DFT results

compound & space group & functional & reflectance at 589 nm [%] & refractive index at 589 nm & extinction coefficient k at 589 nm & refractive index at 193 nm & extinction coefficient k at 193 nm \\
\hline
CuSe & R3m & PBEsol & 80.34 & 0.287 & 2.044 & 1.776 & 1.581 \\